Formula & Case & Theory & Remark & Quintet-to-triplet electronic energy change [eV] \\
\hline
gaseous CoCl2(AsH3)⁺ & quintet, cation of: (arsine)dichlorocobalt & ωB97M-V//ωB97X-D3(BJ) & the triplet is spin-contaminated, so the true gap may differ much; a ground state's spin is unsure & -0.03 \\
gaseous RuH2F⁺ & quintet, rearranged, cation of: fluorodihydridoruthenium & PBE0-D3(BJ)//ωB97X-D3(BJ) & - & 0.26 \\
gaseous Cr(acac)3⁻ & quintet, anion of: tris(acetylacetonato)chromium & ωB97M-V//ωB97X-D3(BJ) & the triplet is spin-contaminated, so the true gap may differ much; a ground state's spin is unsure & 0.10 \\
gaseous Mo(allyl)⁻ & quintet, anion of: (allyl)molybdenum & ωB97M-V//ωB97X-D3(BJ) & the triplet is spin-contaminated, so the true gap may differ much; a ground state's spin is unsure & 0.04 \\
gaseous OsF3⁻ & quintet, anion of: osmium trifluoride & ωB97M-V//ωB97X-D3(BJ) & - & 0.27 \\
gaseous RuOBr⁻ & quintet, anion of: bromooxoruthenium & PBE0-D3(BJ)//ωB97X-D3(BJ) & - & 0.45 \\
gaseous Ru(acac)⁻ & quintet, anion of: (acetylacetonato)ruthenium & PBE0-D3(BJ)//ωB97X-D3(BJ) & the triplet is spin-contaminated, so the true gap may differ much & 0.30 \\
gaseous CoCl2(NH2) & name: amidodichlorocobalt & r²SCAN-D4//ωB97X-D3(BJ) & the triplet is spin-contaminated, so the true gap may differ much & 0.60 \\
gaseous Ru(OMe)⁺ & quintet, cation of: methoxoruthenium & ωB97M-V//ωB97X-D3(BJ) & - & 0.16 \\
gaseous RuOI⁻ & quintet, anion of: iodooxoruthenium & r²SCAN-D4//ωB97X-D3(BJ) & - & 0.42 \\
gaseous CoO(OH) & name: hydroxooxocobalt & r²SCAN-D4//ωB97X-D3(BJ) & the triplet is spin-contaminated, so the true gap may differ much & 0.82 \\
gaseous RuBr⁻ & quintet, anion of: ruthenium monobromide & B2GP-PLYP-D3(BJ)//ωB97X-D3(BJ) & the triplet is spin-contaminated, so the true gap may differ much & 0.37 \\